First-principles data

With PBEsol on HSE06 geometries, we obtain for Zn_Sn in tetragonal rutile SnO2 (charge +1, spin 3/2, about Cs symmetry, nucleus: Sn with 6 O at 2.03 to 2.07 Å, 4.71 Å from the atom with the most spin, mean of 2 alike) (remark: a lower, rearranged state exists; not a gapped ground state in this method; the isotropic part lacks core polarization) an isotropic component of the tin-119 hyperfine tensor of 18.1 MHz and an anisotropic ¹¹⁹Sn hyperfine coupling constant b (A∥ = a + 2b) of -0.04 MHz.